First-principles data

compound	space group	system	theory	remark	E_vac − E_VBM [eV]	experiment
Sb4Se3Te3	No. 12	(010) surface, d_slab = 4.1 Å	r²SCAN	-	5.24	-
zinc blende InP	-	(110) surface, d_slab = 8.4 Å	r²SCAN	-	5.48	ionisation energy = 5.69 eV ((110) face, photothreshold)
Zn2Li2PAs	No. 160	(11-20) surface, d_slab = 8.3 Å	PBE+U	-	4.24	-
SnPbI6	No. 146	isolated sheet, 2-layer	DFT-LDA	-	6.33	-
Pt2SeS3	-	isolated sheet	GGA-PBE	doubtful	6.27	-
AlGa2As2Sb	No. 119	(100) surface, d_slab = 8.4 Å	PBE+D3(BJ)	-	4.78	-
monoclinic ZrLi2O3	-	(010) surface, d_slab = 9.1 Å	BLYP	-	5.12	-
Mo2S3Te	No. 8	isolated sheet, 2-layer	r2SCAN+D3(BJ)	-	5.28	-